DFT results

| Compound | Space group | Case | Method | Remark | Result |
|---|---|---|---|---|---|
| Ni14MnMo | P4/mmm | Fe_Ni defect (site 1 of 5), 1/28 substitution | GGA-PBEsol | - | density of states N(E) averaged over approximately EF ± 0.4 eV 1.330 states/eV per atom; spin polarization near EF -18.35 %; M_tot per cell 17.31 Bohr magnetons; largest on-site spin moment 3.103 Bohr magnetons |
| ordered Cd0.75Hg0.25Se | Pmc21 | neutral Hg_i defect, 32-atom supercell, referenced to the pure elements | vdW-DF3-opt2 | doubtful: it includes the strain energy of another functional's geometry | ΔEf 1.26 eV |
| NiPt2Co3Fe6 | P4mm | - | r²SCAN | doubtful: it relaxed to a cell whose proportions differ from the given one's by over 8% | density of states N(E) averaged over approximately EF ± 0.4 eV 0.662 states/eV per atom; spin polarization near EF -62.16 %; G_VRH 80.20 GPa; Young's modulus E in the Hill approximation 212.3 GPa; elastic stiffness coefficient c11 287.4 GPa; elastic stiffness coefficient c12 139.5 GPa |
| Pt3Sn4 | C2/m | (001) surface, 10.8 Å film | HSE | - | vacuum work function 4.58 eV |
| SnNiNb | F-43m | - | r²SCAN+rVV10 | - | atomic volume 17.6 A^3/atom |
| TiTaZnC | - | (11-20) film, about 9 Å thick (on the ordered crystal's own axes), with Zr for the outermost Ti | r²SCAN | - | calculated E_gap 0.00 eV |
| CdAl4P4S | Cm | - | r²SCAN | - | photon energy at which the absorption coefficient reaches 10 μm⁻¹ 3.654 eV; spectral reflectance at 589 nm 23.75 %; n(589 nm) 2.901; k at 589 nm 0.000; n(193 nm) 1.778; k at 193 nm 2.694 |
| Fr2GeAs2 | C2/c | neutral Ge_i defect, 30-atom supercell, referenced to the pure elements | HSE | doubtful: it includes the strain energy of another functional's geometry | ΔEf 1.88 eV |
| Ni2B | Fm-3m | neutral B vacancy, 24-atom cell, B-rich | r²SCAN | - | ΔEf 2.55 eV |
| MgCdIn4O8 | R3m | neutral Mg interstitial, 28-atom cell | r²SCAN | - | displacement d_max of the most displaced host atom 5.119 Å |
| ordered V2Al0.25Ga0.75 | Immm | - | r²SCAN | - | density of states N(E) averaged over approximately EF ± 0.4 eV 0.862 states/eV per atom; mixing energy relative to V2Ga and V2Al in the I4/mmm structure 0.888 meV per atom |
| Pb2SnSSe2 | P-3m1 | (11-20) surface, 4.2 Å film | LDA | - | electron affinity 3.60 eV |
| MnGa3 | P42/mnm | (100) surface, 15.4 Å film | GGA-PBEsol | - | surface energy σ 1.67 J/m2 |
| Bi2O2Te | I4/mmm | Mg substituting for Bi, 1 in 10 | mTASK | - | calculated maximum gap around the Fermi energy 0.657 eV; calculated energy gap between occupied and unoccupied states 0.000 eV |
| AuPdPt2Mg4 | R-3m | Cu_Pt defect, 1/8 substitution | r²SCAN | - | lattice parameter a 4.490 Å; c-axis length 22.00 Å; mean distance between the dopant and its 8 nearest neighbours 2.767 Å; change in cell volume per atom -0.051 % |
| Ni3RhSi2 | Pmc21 | (010) slab, 13.8 Å slab | r²SCAN | - | vacuum work function 4.64 eV |
| MgGeP2O8 | C2/m | neutral H_i defect, 48-atom supercell, referenced to the pure elements | LDA | doubtful: it includes the strain energy of another functional's geometry | ΔEf 0.50 eV |
| RuAgKCl6 | P312 | Se_Cl defect, 5.56% Se-doped | GGA-PBEsol | - | M_tot per cell 5 Bohr magnetons; largest on-site spin moment 1.040 Bohr magnetons |
| GaAuZr | P63mc | (11-20) slab, 8.7 Å slab | GGA-PBEsol | - | vacuum work function 4.58 eV |
| Sn2Au2CuAg | Cmme | (110) slab, 5.3 Å slab | HSE | - | density of states N(E) averaged over approximately EF ± 0.2 eV 0.304 states/eV per atom |
| NbMo2Se4Te2 | - | neutral Te-on-Se antisite (next to 2 Mo and 1 Nb) in a sheet, 27-atom cell, from the pure elements | PET-OMAD-S (machine-learned potential) | - | ΔEf 0.71 eV |
| Pt9Ti2Ge | P4/mmm | Au_Pt defect (site 1 of 4), 1/18 substitution | r²SCAN | - | lattice parameter a 3.936 Å; c-axis length 11.81 Å; mean distance between the dopant and its 12 nearest neighbours 2.823 Å; change in cell volume per atom 0.737 % |
| Ni3IrSe8 | P-3m1 | - | r²SCAN+D3(BJ) | - | atomic volume 18.5 A^3/atom |
| Zn3K2O4 | C2/c | neutral V_O defect (site 1 of 2), 36-atom supercell, referenced to the pure elements | GGA-PBEsol | - | ΔEf 3.75 eV |